GdPdAuSi2 (space group I-4m2) by r2SCAN meta-GGA => atomic volume 18 Å^3/atom